Simulation summary

a-In-Zn-O (cation ratio In:Zn = 1:3), O atom (bonded to 1 In and 3 Zn; 3.08 Å from the defect) at an O vacancy holding two H (charge +2; as one H on metal and a hydroxyl; the missing O was bonded to 1 In and 3 Zn; nearest metals Zn at 1.9 Å, Zn at 1.9 Å, In at 2.4 Å, Zn at 2.5 Å and Zn at 3.0 Å)
functional: HSE06 on r²SCAN geometries
remark: such values missed their lab check; a learned potential made the glass
C_Q(¹⁷O): 1.07 MHz

amorphous InGaZnO4 of low density (4.75 g/cm³), O atom (bonded to 2 In and 1 Ga; 3.64 Å from the defect) at an O vacancy holding one H (charge +1; as H on metal; the missing O was bonded to 3 In; nearest metals In at 2.2 Å, In at 2.2 Å, In at 3.0 Å, Zn at 3.2 Å and In at 3.7 Å)
functional: r2SCAN meta-GGA
remark: such values missed their lab check; a learned potential made the glass; the sign means little, as η is near 1
C_Q(¹⁷O): 3.89 MHz
quadrupolar asymmetry parameter ηQ: 0.93

a-Ga-Zn-O (cation ratio Ga:Zn = 5:1), O atom (bonded to 3 Ga at 1.86 to 1.90 Å) (the highest in coupling of 3 such), pristine structure from quench run 2
functional: LAK on r²SCAN geometries
remark: such values missed their lab check; a learned potential made the glass
C_Q(¹⁷O): 5.12 MHz

amorphous In-Ga-Zn-O (In:Ga:Zn = 1:3:2), O atom (bonded to 2 Ga and 1 Zn at 1.84 to 2.01 Å) (the higher in coupling of 2 such), pristine structure from quench run 2
functional: HSE06 on r²SCAN geometries
remark: such values missed their lab check; a learned potential made the glass
C_Q(¹⁷O): 5.21 MHz

amorphous In2O3, O atom (bonded to 4 In; 3.49 Å from the defect) at an O vacancy (charge +2; the missing O was bonded to 3 In; nearest metals In at 2.2 Å, In at 2.4 Å, In at 2.6 Å, In at 3.2 Å and In at 3.6 Å)
functional: r2SCAN meta-GGA
remark: such values missed their lab check; a learned potential made the glass
C_Q(¹⁷O): 2.17 MHz
quadrupolar asymmetry parameter ηQ: 0.79

amorphous In-Ga-Zn-O (In:Ga:Zn = 1:3:6), O atom (bonded to 2 Ga and 1 Zn at 1.82 to 2.04 Å) (the higher in coupling of 2 such), pristine structure from quench run 1
functional: LAK on r²SCAN geometries
remark: such values missed their lab check; a learned potential made the glass
C_Q(¹⁷O): 5.15 MHz

a-In-Ga-O (cation ratio In:Ga = 3:1), O atom (bonded to 2 In and 1 Ga; 3.65 Å from the defect) at an O vacancy holding one H (charge +1; as H on metal; the missing O was bonded to 3 In and 1 Ga; nearest metals Ga at 1.7 Å, In at 2.2 Å, In at 2.5 Å, Ga at 3.3 Å and In at 3.4 Å)
functional: LAK on r²SCAN geometries
remark: such values missed their lab check; a learned potential made the glass
C_Q(¹⁷O): 4.27 MHz

a-In-Ga-O (cation ratio In:Ga = 1:2), O atom (bonded to 2 In and 1 Ga at 1.86 to 2.17 Å), pristine structure from quench run 2
functional: r2SCAN meta-GGA
remark: such values missed their lab check; a learned potential made the glass
C_Q(¹⁷O): -3.70 MHz
quadrupolar asymmetry parameter ηQ: 0.74

amorphous In-Ga-Zn-O (In:Ga:Zn = 5:1:3), O atom (bonded to 3 In and 1 Zn; 3.37 Å from the defect) at interstitial H (charge -1; as a hydroxyl; nearest metals Zn at 2.7 Å, In at 2.8 Å, In at 2.8 Å, In at 2.8 Å and Zn at 2.9 Å)
functional: r2SCAN meta-GGA
remark: such values missed their lab check; a learned potential made the glass; it may ionize in a larger cell; metals trap two of the electrons, and in HSE06 such forms are almost never as stable as charge +1; includes a lasting rearrangement of the glass
C_Q(¹⁷O): 2.84 MHz
quadrupolar asymmetry parameter ηQ: 0.73

amorphous Ga-Zn oxide (Ga:Zn = 2:1), O atom (bonded to 3 Zn; 2.01 Å from the defect) at interstitial H (charge +1; as a hydroxyl; nearest metals Ga at 2.4 Å, Ga at 2.5 Å, Zn at 2.8 Å, Zn at 2.9 Å and Zn at 3.3 Å)
functional: r2SCAN meta-GGA
remark: such values missed their lab check; a learned potential made the glass; includes a lasting rearrangement of the glass; the sign means little, as η is near 1
C_Q(¹⁷O): 2.54 MHz
quadrupolar asymmetry parameter ηQ: 0.95

Ga2O3 in the amorphous phase, O atom (bonded to 3 Ga; 3.53 Å from the defect) at interstitial H (charge +1; as a hydroxyl; nearest metals Ga at 2.5 Å, Ga at 2.6 Å, Ga at 2.6 Å, Ga at 3.2 Å and Ga at 3.3 Å)
functional: LAK on r²SCAN geometries
remark: such values missed their lab check; a learned potential made the glass
C_Q(¹⁷O): 5.76 MHz

amorphous In-Ga-Zn oxide (In:Ga:Zn = 5:1:6), O atom (bonded to 4 Zn; 3.72 Å from the defect) at interstitial H (charge +1; as a hydroxyl; nearest metals Zn at 2.5 Å, Zn at 2.6 Å, In at 2.7 Å, In at 3.0 Å and Zn at 3.3 Å)
functional: HSE06 on r²SCAN geometries
remark: such values missed their lab check; a learned potential made the glass; the sign means little, as η is near 1
C_Q(¹⁷O): 1.53 MHz

amorphous In-Ga-Zn-O (In:Ga:Zn = 1:1:4), O atom (bonded to 1 In and 2 Zn; to 1 In and 3 Zn without the defect; 3.92 Å from the defect) at an O vacancy (charge +2; the missing O was bonded to 2 In, 1 Ga and 1 Zn; nearest metals In at 1.9 Å, Zn at 2.0 Å, Ga at 2.4 Å, In at 2.6 Å and Zn at 3.2 Å)
functional: r2SCAN meta-GGA
remark: such values missed their lab check; a learned potential made the glass
C_Q(¹⁷O): 4.91 MHz
quadrupolar asymmetry parameter ηQ: 0.40

amorphous In-Ga-Zn-O (In:Ga:Zn = 10:1:1), O atom (neighbours Zn at 1.98 Å (which has 5 O), In at 2.19 Å (5 O), In at 2.24 Å (6 O), In at 2.37 Å (6 O); 2.38 Å from the defect) at an O vacancy (charge +2; the missing O was bonded to 2 In and 1 Zn; nearest metals In at 2.1 Å, Zn at 2.2 Å, In at 2.6 Å, In at 3.3 Å and In at 3.4 Å)
functional: HSE06 on r²SCAN geometries
remark: such values missed their lab check; a learned potential made the glass
C_Q(¹⁷O): 3.82 MHz
quadrupolar asymmetry parameter ηQ: 0.82

amorphous In-Ga-Zn-O (In:Ga:Zn = 3:1:2), O atom (bonded to 2 In and 1 Ga; 3.72 Å from the defect) at interstitial H (charge -1; as H on metal; nearest metals Zn at 1.7 Å, In at 2.0 Å, Ga at 2.9 Å, Zn at 2.9 Å and Zn at 3.2 Å)
functional: HSE06 on r²SCAN geometries
remark: such values missed their lab check; a learned potential made the glass; usually not the lowest form at this charge
C_Q(¹⁷O): 5.20 MHz

amorphous In-Ga-Zn-O (In:Ga:Zn = 1:2:1), O atom (bonded to 3 Ga; 2.73 Å from the defect) at interstitial H (charge -1; as a hydroxyl; nearest metals In at 2.6 Å, Ga at 2.6 Å, In at 2.6 Å, Ga at 2.9 Å and Ga at 3.3 Å)
functional: HSE06 on r²SCAN geometries
remark: such values missed their lab check; a learned potential made the glass; metals trap two of the electrons, and in HSE06 such forms are almost never as stable as charge +1; includes a lasting rearrangement of the glass
C_Q(¹⁷O): 6.08 MHz